Calculated properties

1. TaReB (Pmma): r²SCAN formation energy from the elements -0.63 eV/atom
2. HfCdAl38Sb40 (P-42m): r2SCAN+rVV10 (remark: the magnetic order is undecided) total magnetic moment per atom 0.01 μ_B/atom
3. TiTa2B3 (Cmcm): r2SCAN+D4 formation energy from the elements -0.94 eV/atom
4. TlCuHfTe3 (P21/m), temperature: 300: r2SCAN+rVV10 κ_L along c at room temperature (r2SCAN-BTE) 0.47 W/(m K)